DFT results

Formula  System  Functional  Remark  Activation energy E_a [eV]  Reverse barrier from the adsorbed products [eV]
(101) surface of α-cristobalite SiO2 with 4.9 Q³ silanols per nm²  reaction O-H* + O-SiH3* → (O)2SiH2* + H2 (later ligand exchange; following O-H* + SiH3(NiPr2) → O-SiH3* + HNiPr2; the grafted Si is bonded to one O of the surface), cell area 1.63 nm²  RPBE//r²SCAN+rVV10  r2SCAN+rVV10 missed its lab check on barriers  1.84  2.39